DFT results

We ran rev-vdW-DF2//r²SCAN+rVV10 on the reaction O-H* + ZrCp(NMe2)3 → O-Zr(C5H5)(NMe2)2* + HNMe2 (first ligand exchange) on hydroxylated m-HfO2 ((-111)) with surface densities of 2.3 terminal OH, 2.3 bridging OH and 2.3 H2O per nm² (1.31 nm² surface cell) (remark: r2SCAN+rVV10 missed its lab check on barriers; includes a rearrangement after desorption) and found that its overall reaction barrier, maximum energy rise from any state to a subsequent state, including product desorption is 0.20 eV.

We ran r²SCAN+rVV10 on the ligand transfer F* + AlCl3 → Cl* + AlFCl2, which hands Cl to a top Zr atom (originally bonded to 5 F and 3 O) on ZrO2(-111) (monoclinic, fluorinated surface, 18.0 F/nm²) (1.33 nm² surface cell) (remark: this method missed its lab check on barriers; a higher saddle may lie on the way; a more strongly bound state lies off this path; the starting site has a lower form; the surface is metastable, as it has a lower form) and found that its overall activation energy with desorption included, taken as the largest climb from any state to a later one is 1.67 eV.